DFT-r2SCAN gives Li3TlF6 (P-3c1) an average volume per atom of 11.0 Å3/atom.
G0W0@r2SCAN gives hexagonal GeSb2Te4 (R-3m) (start: r²SCAN) a lowest direct Eg^QP (G0W0 from r2SCAN) of 0.63 eV and a smallest vertical gap minus band gap by single-shot GW on r2SCAN orbitals of 0.07 eV.
DFT-r2SCAN predicts that Ba2CaF6 (P-62m) has an average volume per atom of 15.6 Å3/atom.
perturbation theory (r2SCAN) gives NaNbO2 (P63/mmc, No. 194) (temperature: 300, bands: hse06, carriers: holes, doping: 19) an electronic dielectric constant supplied to AMSET of 7.8.
DFT-r2SCAN gives Nb6AuAl (Pm-3) (remark: the magnetic order is undecided) a maximum local magnetic moment of 0.18 μB, a magnetization of 0.16 T, a magnitude of the spin polarisation P at the Fermi energy of 4 % and a ferromagnetic stabilization energy relative to the lowest competing magnetic order of 3 meV per magnetic atom.
r2SCAN+D4 predicts that MoONCl (P21/m) has a magnetic moment per atom of 0.00 μ_B/atom.
r2SCAN+D4 gives WO2Cl2 (Imm2, No. 44) a calculated Kane energy EP of the lowest direct interband transition of 1.24 eV.
DFT-r2SCAN gives Y2CuSi3 (P6/mmm, No. 191) a solar absorptivity of a planar surface of 48 %, a Q_LSP (−ε′/ε″) at 633 nm of 0.00, a reflectance R at λ = 633 nm of 56 %, a polarization-dependent reflectance difference (633 nm) of 1 points and a ratio of the two largest principal plasma energies (smaller/larger) of 1.